First-principles data

| Formula | Space group | Method | E_f [eV per atom] |
|---|---|---|---|
| Pd4TlAs2 | R-3m | r2SCAN meta-GGA | -0.25 |
| Mg2CuSi | P63/mmc | optB88-vdW | -0.03 |
| Pb2Al3O6 | C2/c, No. 15 | r2SCAN meta-GGA | -2.45 |
| Sc3B4Cl | P-6m2, No. 187 | r2SCAN meta-GGA | -1.09 |